At the transition-state theory on PBEsol with r2SCAN+rVV10's prefactor level, a single W adatom on one layer of pseudomorphic Au on Ru(0001) (remark: not checked against measurements; the adatom is metastable, as it's lower once it enters or rearranges the surface; functionals disagree on its spin; the added element's arrangement is assumed; the prefactor is assumed, and may be tenfold off) shows a surface exchange rate per path for the adatom at 25 °C of 78000 s⁻¹, a surface exchange rate per path for the adatom at 100 °C of 2.5e+06 s⁻¹, a surface exchange rate per path for the adatom at 250 °C of 1.3e+08 s⁻¹ and a surface exchange rate per path for the adatom at 400 °C of 1.1e+09 s⁻¹.
At the transition-state theory on PBEsol with r2SCAN+rVV10's prefactor level, a single zirconium atom on the (110) face of aluminum (remark: the same calculation in r2SCAN+rVV10 missed its lab check on barriers; the adatom is metastable, as it's lower once it enters or rearranges the surface; the prefactor is assumed, and may be tenfold off; only a scale, as the barrier is under 3 kT) shows a surface exchange rate per path for the adatom at 25 °C of 2.2e+11 s⁻¹, a surface exchange rate per path for the adatom at 100 °C of 3.9e+11 s⁻¹, a surface exchange rate per path for the adatom at 250 °C of 7.2e+11 s⁻¹ and a surface exchange rate per path for the adatom at 400 °C of 1e+12 s⁻¹.
At the transition-state theory on PBEsol with r2SCAN+rVV10's prefactor level, a single Co adatom on Si-substituted Ta(110) (Si in 1/4 of the top layer) (remark: not checked against measurements; the adatom is metastable, as it's lower once it enters or rearranges the surface; probably depends on the cell's size; the added element's arrangement is assumed; the prefactor is assumed, and may be tenfold off) shows a surface exchange rate per path for the adatom at 25 °C of 27000 s⁻¹, a surface exchange rate per path for the adatom at 100 °C of 1.3e+06 s⁻¹, a surface exchange rate per path for the adatom at 250 °C of 1.1e+08 s⁻¹ and a surface exchange rate per path for the adatom at 400 °C of 1.4e+09 s⁻¹.
At the transition-state theory on RPBE with r2SCAN+rVV10's prefactor level, a single hafnium atom on the (100) face of tungsten (remark: the same calculation in r2SCAN+rVV10 missed its lab check on barriers; the prefactor is assumed, and may be tenfold off) shows a surface exchange rate per path for the adatom at 25 °C of 3.1e-20 s⁻¹, a surface exchange rate per path for the adatom at 100 °C of 7.9e-14 s⁻¹, a surface exchange rate per path for the adatom at 250 °C of 1.6e-06 s⁻¹ and a surface exchange rate per path for the adatom at 400 °C of 0.017 s⁻¹.
According to transition-state theory on r2SCAN+rVV10, a single W adatom on Ga-substituted Cu(100) (Ga in 1/4 of the top layer) (remark: not checked against measurements; the adatom is metastable, as it's lower once it enters or rearranges the surface; functionals disagree on its spin; the added element's arrangement is assumed; the prefactor is assumed, and may be tenfold off) has a surface exchange rate per path for the adatom at 25 °C of 1.9e+06 s⁻¹, a surface exchange rate per path for the adatom at 100 °C of 3.2e+07 s⁻¹, a surface exchange rate per path for the adatom at 250 °C of 7.9e+08 s⁻¹ and a surface exchange rate per path for the adatom at 400 °C of 4.7e+09 s⁻¹.
According to transition-state theory on RPBE with r2SCAN+rVV10's prefactor, a single Ru adatom on Au(111) under 3% of biaxial tension (remark: not checked against measurements; the adatom is metastable, as it's lower once it enters or rearranges the surface; probably depends on the cell's size; the prefactor is assumed, and may be tenfold off) has a surface exchange rate per path for the adatom at 25 °C of 9.2e+10 s⁻¹.
At the transition-state theory on r2SCAN+rVV10 level, a single silicon atom on the (100) face of rhodium (remark: this method missed its lab check on barriers; the program warned about an electronic state; the prefactor is assumed, and may be tenfold off) shows a surface exchange rate per path for the adatom at 25 °C of 0.00022 s⁻¹, a surface exchange rate per path for the adatom at 100 °C of 0.47 s⁻¹, a surface exchange rate per path for the adatom at 250 °C of 3000 s⁻¹ and a surface exchange rate per path for the adatom at 400 °C of 380000 s⁻¹.
According to transition-state theory on r2SCAN+rVV10, a single Co adatom on Mo(110) with Ag in a quarter of its top layer (remark: not checked against measurements; functionals disagree on its spin; the added element's arrangement is assumed; the prefactor is assumed, and may be tenfold off) has a surface exchange rate per path for the adatom at 25 °C of 1.6e-11 s⁻¹, a surface exchange rate per path for the adatom at 100 °C of 7.8e-07 s⁻¹, a surface exchange rate per path for the adatom at 250 °C of 0.18 s⁻¹ and a surface exchange rate per path for the adatom at 400 °C of 160 s⁻¹.